DFT results

Compound  Space group  Case  Method  Remark  Result
1L CdCl$_{2}$ on 1L SnSe$_{2}$ with parallel alignment and AbC-AbC stacking order  -  stacking listed bottom to top, anions in uppercase, layers strained to a common in-plane lattice constant  optB86b-vdW  not checked against measurements  valence band maximum with respect to the top-surface vacuum level -6.028 eV; vacuum-aligned CBM (top-side vacuum reference) -5.301 eV
zinc blende ZnTe  -  substitutional chlorine on the tellurium site, overall spin moment 1 μB when the defect charge is 0, 0 μB when it is -1  r²SCAN  one charge is never the lowest (negative U)  configuration coordinate displacement ΔQ for the 0/-1 transition 16.70 amu^½ Å; largest shift in atomic position between the relaxed 0 and -1 charge states 1.41 Å
m-zirconia  -  substitutional magnesium on the zirconium site adjacent to substitutional chlorine on the oxygen site, charge 0, spin 1/2, on the O site with 3 Zr at a mean 2.09 Å, about C1 symmetry, nucleus: Zr with 7 O at 2.05 to 2.33 Å, 2.15 Å from the atom with the most spin  HSE06  this charge is never the stable one  quadrupole interaction constant eQV_zz/h for zirconium-91 27.3 MHz; asymmetry parameter of the electric-field-gradient (EFG) tensor 0.85; spin density integrated over the atom's Voronoi cell -0.010 electrons; s contribution to the site's PAW-sphere spin magnetisation -0.002 electrons; atomic p spin population ρ$_{p}$ (PAW sphere) -0.001 electrons; d-orbital spin population in the atom's PAW sphere -0.008 electrons
amorphous HfO$_{2}$/amorphous InGa$_{3}$Zn$_{2}$O$_{8}$ heterostructure  -  O atom (bonded to 1 H at 0.97 Å, 1 Zn at 2.02 Å, 1 In at 2.18 Å and 1 Hf at 2.30 Å; bonded to the added H; 0.1 Å into the amorphous InGa3Zn2O8 from the interface) at a Ga vacancy with added H (charge +1; spin moment 1 μB; 1.4 Å into the amorphous InGa3Zn2O8 from the interface) in a stack  PBEsol ΔSCF on HSE06 geometries  atoms' shifts narrowly missed their lab check; one small model of the interface; the mean of any spin-split line; includes a wider rearrangement of the stack; atoms move off their sites; the passivant doesn't stay bonded at the defect  ΔBE(O 1s) vs. the interior mean of defect-free amorphous InGa$_{3}$Zn$_{2}$O$_{8}$ 1.37 eV
RuCl2(CO)3 on B-precovered Ru(0001) (23.9 B/nm²)  -  1.59 nm² cell  r²SCAN+rVV10//rev-vdW-DF2  the same calculation in rev-vdW-DF2 missed its lab check on clean surfaces; an adsorbed state may be short-lived; the search may have missed a lower arrangement of the layer  adsorption energy, with more negative values meaning stronger binding -2.94 eV
pristine Cu(111)  -  one impact of a neutral 25 eV Kr atom, incidence along the surface normal, impact parameters of 0.71 Å and 1.90 Å with respect to two first-layer Cu atoms, surface temperature 0 K, depth counted downward from the top host atom  r²SCAN molecular dynamics  one trajectory, not a mean  distance between the projectile and the closest atom at time 54.4 fs 2.02 Å; distance between the projectile and the closest atom at time 95.3 fs 2.50 Å; distance between the projectile and the closest atom at time 175.7 fs 3.15 Å; distance between the projectile and the closest atom at time 247.4 fs 3.67 Å; distance between the projectile and the closest atom at time 285.3 fs 4.06 Å; distance between the projectile and the closest atom at time 355.7 fs 4.40 Å
bare Ni(111)  -  ordered monolayer of the sulfonic acid C12H26O3S (R-SO3H → RSO3* + ½ H2, R = dodecyl), 3.21 molecules per nm², 1 per cell  optB88-vdW on rev-vdW-DF2 geometries  this kind of calculation missed its lab check; such changes were mostly too negative; noisy by about 0.05 eV  work function shift ΔΦ on coating 0.12 eV
zirconium silicate  I4$_{1}$/amd  substitutional phosphorus on the silicon site adjacent to substitutional nitrogen on the oxygen site, charge 0, Cs symmetry, local vibrational mode: the highest of 2, mainly a stretch of P-N  PBEsol at r²SCAN's lattice  its lab check passed, but had no case like this  harmonic vibrational wavenumber 1159 cm^-1